Computed values

crystal; space group; system; theory; remark; result
one HF molecule on free-standing monolayer 1H-WS2 with two S vacancies, one in each face and as close as they can be; -; at the bottom of the physisorption potential well; HSE06-D3(BJ) on r²SCAN+rVV10 geometries; the molecule can also react with the sheet; calculated E_LUMO − E_HOMO at Γ (79 sheet atoms per periodic cell) 1.79 eV
amorphous InGaZnO4 (cooled at 270 K/ps); -; "Ga atom (bonded to 4 O; 2.37 Å from the defect) at interstitial H (charge -1; as a hydroxyl; nearest metals Ga at 2.4 Å, In at 2.5 Å, Zn at 2.6 Å, In at 2.7 Å and Zn at 2.7 Å)"; DFT-r2SCAN; "not checked against measurements; a learned potential made the glass; it may ionize in a larger cell; metals trap two of the electrons, and in HSE06 such forms are almost never as stable as charge +1; includes a lasting rearrangement of the glass; without the cell's charged background, about 0.2 eV higher per unit of positive charge; with the core hole its sign may differ"; "initial-state Ga 1s binding energy relative to the average for gallium in the defect-free film 0.24 eV; Ga 1s binding energy shift in the initial-state approximation, relative to the same atom without the defect 0.43 eV"
H abstraction from adsorbed 1,3-CHD by the Ru(10-11) surface to form cyclo[CH2CHCHCHCHCH]* and H*; -; chd: 1,3-cyclohexadiene; rev-vdW-DF2; not checked against measurements; reaction energy at infinite separation of the adsorbed species -0.67 eV
SOCl2 adsorbed on the α-quartz SiO2 (0001) surface (9.7 geminal silanols nm⁻²); -; undissociated, 0.70 molecules/nm²; r²SCAN+rVV10; -; "adsorbate net charge from Bader analysis -0.01 e; E_vac(after adsorption) − E_vac(before adsorption) -0.11 eV"
solution equilibrium C2H4N4 ⇄ C2H3N4⁻ + H⁺ (solvent: water); -; ligand, in any protonation state: 3-amino-1,2,4-triazole; ωB97M-V/SMD//B3LYP-D4 with no outer waters and a literature proton hydration energy; "this method missed its lab check; the method's mean absolute error on like measurements is 3.0 log units"; "−log₁₀ Ka (T = 25 °C) 14.4; standard Gibbs free energy of reaction at 25 °C 82.5 kJ/mol"
non-crystalline In–Ga–Zn oxide with [In]:[Ga]:[Zn] = 2:3:1; -; "O atom (bonded to 2 In and 1 Ga; 2.57 Å from the defect) at an O vacancy holding two H (charge 0; as two H on metals; the missing O was bonded to 1 In and 2 Ga; nearest metals Ga at 1.8 Å, In at 2.1 Å, Ga at 2.5 Å, Zn at 3.3 Å and Ga at 3.4 Å)"; HSE06 on r²SCAN geometries; "such values missed their lab check; a learned potential made the glass"; electric quadrupole coupling constant C_Q of the O-17 nucleus 5.31 MHz
amorphous Si3N4 film surface with NH2 and NH site densities of 4.3 and 4.3 nm⁻², respectively; -; "reaction N-H* + MoCl5 → N-MoCl4* + HCl at a full inhibitor layer of methanesulfonic acid (bound by MeSO3H + NH2* → CH3SO3* + NH3; 3.4 per nm²), less one molecule per cell,, in-plane cell area 1.16 nm², pressure of the gas 10 Pa"; transition-state theory on r²SCAN+rVV10; "not checked against measurements; its edge-sharing tetrahedra may be unusually reactive; one patch of a glass that a learned potential made; the slab has a lower form; with estimated vibrations"; "Arrhenius activation energy for reaction from the adsorbed state (400 °C) 0.73 eV; log10 of the forward prefactor in s⁻¹ at 400 °C, with the adsorbed state as the initial state 13.2; log10 of the first-order rate constant for reaction of the adsorbed species, in s⁻¹, at 400 °C 7.7; log10(k_rev/s⁻¹) at 400 °C 10.0; Arrhenius activation energy for desorption of the gaseous product at 400 °C 1.02 eV; log10(ν_des / s⁻¹) of the gaseous product at 400 °C 16.0"
SiMeCl3 adsorbed on fluorinated monoclinic HfO2(-111), with 18.3 F per nm²; -; undissociated, 0.76 molecules/nm²; HSE06-D3//r²SCAN+rVV10; "not checked against measurements; the surface is metastable, as it has a lower form"; adsorption energy E_ads (negative = exothermic) -0.64 eV
gaseous 1-dimethylamino-2-methyl-2-propanol (Hdmamp); -; N atom (bonded to 3 C), one molecule in free space; r²SCAN+rVV10; -; "N-C bond length (min) 1.45 angstrom; longest N–C bond length 1.47 angstrom"
Si substitutional at the Mo site of freestanding single-layer 2H-MoTe2; -; -; r²SCAN+rVV10; "a lower bound, as the guest's own compounds aren't counted; not checked against measurements"; "neutral defect formation energy (Mo-rich, Si from diamond-structure Si) 2.92 eV; neutral defect formation energy (Te-rich, Si from diamond-structure Si) 2.26 eV"
TiN(111) ending in a complete oxygen layer at the would-be nitrogen sites, with every third O atom bonded to H; -; butylphosphonic acid adsorbed, slab cell with a surface area of 0.93 nm²; r²SCAN+rVV10; not checked against measurements; adsorption energy of the intact molecule, negative when bound -1.62 eV
bare Mo(110); -; ordered monolayer of the thiol C11H24S (R-SH → RS* + ½ H2, R = undecyl), 3.58 molecules per nm², 1 per cell; rev-vdW-DF2; "this kind of calculation missed its lab check; such tilts were far too large"; polar angle of the tail axis measured from the substrate normal 50 °
the gas-phase dissociative electron attachment e⁻ + PtI4 → PtI3 + I⁻; -; -; B2GP-PLYP-D3(BJ)//ωB97X-D3(BJ); not checked against measurements; thermodynamic threshold energy at 0 K -1.62 eV
bare, unpassivated (001) surface of the C54 polymorph of TiSi2; -; "surface Si atom (bonded to 2 Si and 4 Ti, and to S of the adsorbate; 0.1 Å above the adsorbate-free surface's top heavy atom) beside reacted H2S (split into SH (on Si and Ti) and H (on Si and Ti)), θ = 0.64 nm⁻²"; r²SCAN ΔSCF on r²SCAN+rVV10 geometries; "its lab check passed, but had no case like this; the thin slab distorts; the surface is metastable, as it has a lower form; other products may be lower"; "Si 2p3/2 XPS peak position on a Fermi-referenced binding-energy scale calibrated with one measured line 99.64 eV; Si 2p3/2 binding energy shift relative to the substrate peak 0.66 eV; initial-state component of the Si 2p3/2 binding energy shift with respect to the substrate line 0.74 eV; Si 2p3/2 final-state shift vs. the substrate line -0.08 eV"
bixbyite In2O3; -; Ga-for-In substitution, neutral defect on the S6 indium site; DFT-HSE06; -; "Ga self-force constant along the softest principal axis 9.0 eV/Å²; on-site force constant of Ga along the intermediate principal axis 13.4 eV/Å²; on-site force constant of Ga along the stiffest direction 13.4 eV/Å²"
Cr(CO)6 adsorbed on silicon (100)-(2×1) with one OH and one H on every dimer, the OH groups lined up on the same side of the row; -; undissociated, 0.85 molecules/nm²; rev-vdW-DF2//r²SCAN+rVV10; "not checked against measurements; the clean slab may have lower forms"; adsorption energy E_ads (negative = exothermic) -0.44 eV
gaseous MoF3Cl2; -; -; ωB97M-V//PBE0-D3(BJ); -; ground-spin-state multiplicity 2
interstitial Ru in amorphous MgSiO3; -; q = 0, average of the lowest-energy sites of the cells; DD-PBE0 on r²SCAN geometries; "not checked against measurements; a learned potential made the glass; the glass settled further in some cells"; solution energy relative to a free Ru atom -1.14 eV
gaseous Ge(NMe2); -; name: (dimethylamido)germanium; ωB97M-V//ωB97X-D3(BJ); a ground state's spin is unsure; "Ge 4p character of the excess-electron orbital in the relaxed anion 86 %; N 2p character of the excess-electron orbital in the relaxed anion 8 %; r.m.s. radius of the attached electron's orbital in the geometry-optimised anion 2.3 angstrom"
free pair of neutral chromium and strontium atoms; -; lowest electronic state found, relative to the separated-atom limit; scalar-relativistic Hartree-Fock; not checked against measurements; "interatomic potential at 0.25 Å 9499.0 eV; interatomic potential at 0.3 Å 6286.0 eV; interatomic potential at 0.35 Å 4253.0 eV; interatomic potential at 0.4 Å 2917.0 eV; interatomic potential at 0.45 Å 2081.0 eV; interatomic potential at 0.5 Å 1536.0 eV"
(111) surface of germanium with every outermost atom terminated by a single fluorine atom; -; "etch step (*Ge)2GeF2 + HF(g) → (*Ge)GeF3 + *GeH (HF breaking the Ge-Ge back bond; once the site has reacted with 1 F2), 1.25 nm² slab model"; HSE06-D3(BJ)//r²SCAN+rVV10; "not checked against measurements; an adsorbed atom starts beneath the surface; other bonds change too"; E_rxn (product minus isolated reactants) 0.23 eV
RhLa2Si3; P6/mmm; r2SCAN-relaxed structure; DFT-HSE06; -; "ρλ along the a axis at constant λ 38.0 ×10⁻¹⁶ Ω m²; ρ₀λ product along c (constant mean free path approximation) 24.9 ×10⁻¹⁶ Ω m²; resistivity scaling figure of merit ρλ (constant-λ approximation, from orientation-averaged σ) 32.4 ×10⁻¹⁶ Ω m²"
amorphous Al2O3 (7.2 F nm⁻²); -; ligand transfer F* + SiCl4 → Cl* + SiFCl3, which hands Cl to a top Al atom (originally bonded to 2 O and 2 F), A = 1.11 nm² per surface cell; r²SCAN+rVV10; "not checked against measurements; one patch of a glass that a learned potential made; the surface is metastable, as it has a lower form"; "adsorption energy before reaction (negative if bound) -0.53 eV; ΔEr from isolated reactants to desorbed products -0.31 eV; ΔE_rxn (separated reactants → adsorbed products, before desorption) -0.66 eV; product desorption energy 0.35 eV"
Heusler InAu2Sc; -; r2SCAN-relaxed structure; r²SCAN + Boltzmann transport with a constant relaxation time; "this method missed its lab check on Hall coefficients for a constant mean free path; the mean Hall coefficient's sign depends on the scattering that is assumed"; normal Hall coefficient at 295 K (low field, negative for n-type conduction) -0.139 ×10⁻¹⁰ m³/C